When Ag5 As2 Na1 S8 (Pm) is calculated with DFT-HSE06, the onset of strong absorption (10 per μm) is 2.702 eV, the reflectance at 589 nm is 23.22 %, the refractive index at 589 nm is 2.854, the refractive index at 193 nm is 2.078 and the extinction coefficient at 193 nm is 1.158. When the (100) surface of LaCo2P2 (P4/nmm) (6.0 Å film) is calculated with PET-OMat-S (machine-learned potential), the surface energy is 1.11 J/m2. We ran M08-HX on B2 Ga1 P2 Sb1 (P3m1) and found that its theoretical widest gap near the Fermi level is 2.830 eV and its theoretical gap between filled and empty levels is 2.830 eV. When the (10-10) facet of Cu3 Ge2 La1 (P6$_{3}$/mmc) (film thickness 10.6 Å) is calculated with HSE12, the theoretical band gap is 0.00 eV. When Ag3 Sc1 Zn2 (P6$_{3}$/mmc) is calculated with DFT-r2SCAN, the volume is 17.2 Å³/atom. When a sheet of Ge1 S1 Se1 is calculated with DFT-HSE06 (remark: doubtful), the ionization potential is 5.16 eV. When Ba7Tl12Zn2S14 (P1) (close pair) is calculated with r²SCAN+rVV10, the interaction energy of the pair (negative for attraction) is -0.632 eV. We ran MACE-MPA-0 (machine-learned potential) on a neutral Ta vacancy in Ta2CSi (P63/mmc) (32-atom cell, from the pure elements) and found that its formation energy is 3.68 eV. We ran r²SCAN+SOC on Ti4AgC3 (P63/mmc) (remark: doubtful: it includes the strain energy of another functional's geometry) and found that its formation energy is -0.83 eV/atom. When ordered In$_{0.6}$Al$_{0.4}$Sb (R3m) is calculated with DFT-HSE06, the lattice constant a is 4.521 Å, the lattice constant c is 55.38 Å, the density is 5.118 g/cm³, the mean distance to the nearest neighbour is 2.732 Å and the shortest distance between two atoms is 2.666 Å. We ran GAM on a neutral Zr vacancy defect (13-fold site) in Pd1 Ru1 Zr4 (P4/mmm) (supercell size: 24 atoms) and found that its density of states within about 0.4 eV of the Fermi level is 1.091 states/eV per atom. When the (10-10) facet of Hf1 Si1 Ti1 (P-62m) (film thickness 18.0 Å) is calculated with r²SCAN+SOC, the work function is 3.84 eV.